{"compound": "Ni4Bi3", "space_group": "Cmcm", "method": "r²SCAN+rVV10", "net magnetic moment [μB/atom]": 0.00}
{"compound": "orthorhombic Cu₂GeTe₂Se", "space_group": "Imm2", "method": "r²SCAN+rVV10", "net magnetic moment [μB/atom]": 0.00}
{"compound": "orthorhombic calcium palladium hydride Ca₂PdH₄", "space_group": "Pnma", "method": "DFT-r2SCAN", "net magnetic moment [μB/atom]": 0.00}
{"compound": "cubic potassium sodium tantalum oxide KNaTa₂O₆", "space_group": "Fm-3m", "method": "DFT-r2SCAN", "net magnetic moment [μB/atom]": 0.00}
{"compound": "pyrope (Al₂Mg₃Si₃O₁₂)", "method": "DFT-r2SCAN", "net magnetic moment [μB/atom]": 0.00}
{"compound": "Ag2ZnO2", "space_group": "P41212", "method": "DFT-r2SCAN", "net magnetic moment [μB/atom]": 0.00}
{"compound": "rhombohedral antimony(III) selenide", "space_group": "R-3m", "method": "r²SCAN+rVV10", "net magnetic moment [μB/atom]": 0.00}
{"compound": "cubic cesium hafnium selenide Cs₄HfSe₄", "space_group": "P-43n", "method": "r²SCAN+rVV10", "net magnetic moment [μB/atom]": 0.00}
{"compound": "rhombohedral AlGaSi₆As₂", "space_group": "R3m", "method": "r²SCAN+rVV10", "net magnetic moment [μB/atom]": 0.00}
{"compound": "tetragonal iron osmium oxide FeOsO₄", "space_group": "I4₁md", "method": "r²SCAN+U", "net magnetic moment [μB/atom]": 0.00}
{"compound": "Ti3BeC3", "space_group": "P63/mmc", "method": "DFT-PBEsol", "net magnetic moment [μB/atom]": 0.00}
{"compound": "cubic lead(II) metasilicate (PbSiO₃)", "space_group": "Pm-3m", "method": "r²SCANh", "net magnetic moment [μB/atom]": 0.00}